DFT results

Zr₄Sb₂AsP (#164), neutral V_{Zr} (3-fold site), 32-atom supercell, elemental reference states by r2SCAN+SOC (remark: doubtful: it includes the strain energy of another functional's geometry) → ΔE_f 3.74 eV
Ag₂HgBr₄ (#121), (1 0 1) facet, 10.7 Å thick layer by r2SCAN+SOC → electron affinity χ 4.87 eV
Cd₅SSe₄ (#8) by r2SCAN → volume per atom 28.2 A^3/atom
FeCoSi (#62), (0 1 0) facet, 3.7 Å thick layer by PBEsol+DMFT → largest persistent d-electron local moment in the paramagnet 1.854 μB, maximum equal-time d-shell moment 2.349 μB, quasiparticle mass enhancement 3.706